At the HSE06 + transition-state theory with a kT/h prefactor level, a threefold-coordinated Si atom with one dangling bond and three O neighbours, near the interface between SiO2 and Si0.75Ge0.25(001) strained to the Si lattice (3.6 Å into the amorphous SiO2 from interface 2, total charge 0, reaction: Si• + H2O → Si-OH + H) (remark: one path at one site in one model; the bonds that change differ from those named; the released atom ends up bonded, not free; not checked against measurements) shows a log10 of the zero-point-corrected reverse rate per second (at 125 °C) of -9.7 and a log10 of the zero-point-corrected reverse rate per second (at 400 °C) of -0.2. According to r2SCAN + transition-state theory with a kT/h prefactor, a Si dangling bond (backed by three O) near the interface of SiO2 on Si(110) (4.3 Å into the amorphous SiO2 from interface 2, total charge 0, reaction: Si-H + HF → Si-F + H2) (remark: one path at one site in one model; not checked against measurements) has a log10 of the zero-point-corrected reverse rate per second (at 125 °C) of -20.3 and a log10 of the zero-point-corrected reverse rate per second (at 400 °C) of -6.5. According to LC-ωPBE + transition-state theory with a kT/h prefactor, a threefold-coordinated C atom with one dangling bond and three Si neighbours, near the interface between SiO2 and the polar (0001) and (000-1) faces of 4H-SiC (model no. 2) (0.8 Å into the 4H-SiC from interface 2, the C face, (000-1), of 4H-SiC against SiO2, total charge 0, reaction: C• + H2 → C-H + H) (remark: one path at one site in one model; the same calculation in HSE06 missed its lab check) has a log10 of the zero-point-corrected reverse rate per second (at 125 °C) of 8.8 and a log10 of the zero-point-corrected reverse rate per second (at 400 °C) of 10.7.